Computed values

Formula & Symmetry & Case & Theory & Workfunction [eV] \\
\hline
(21$\bar{3}$0)-oriented Hf$_{3}$CsTe$_{3}$ surface & P6$_{3}$/m & - & r2SCAN+rVV10 & 3.4 \\
(110)-oriented Ga$_{2}$CoSc$_{3}$ surface & P4/mmm & - & r2SCAN & 4.0 \\
(10$\bar{1}$2)-oriented AlMgB$_{4}$ surface & P6/mmm & - & r2SCAN+rVV10 & 4.0 \\
(10$\bar{1}$1)-oriented La$_{3}$Ge$_{2}$ surface & R$\bar{3}$ & - & r2SCAN & 2.7 \\
TaTe & P4/nmm & (001) surface & r2SCAN+rVV10 & 3.8 \\
(001)-oriented Bi$_{2}$Hf$_{3}$ surface & I4/mmm & - & optB86b-vdW & 4.6 \\
TlSnNb2S4 & P-3m1 & (0001) surface & r2SCAN+rVV10 & 6.1 \\
(102)-oriented GaTcThH$_{2}$ surface & Cmcm & - & r2SCAN & 4.0 \\
(061)-oriented PtBaAs$_{2}$ surface & Cmcm & - & r2SCAN & 3.5 \\
(210)-oriented Be$_{2}$Cu$_{2}$Ni surface & P4/mbm & no spin & r2SCAN & 4.7 \\
(212)-oriented Ga$_{2}$ZnTi surface & P4/mmm & - & r2SCAN & 4.3 \\
(131)-oriented PbInPtPd surface & Cmcm & - & r2SCAN & 4.4 \\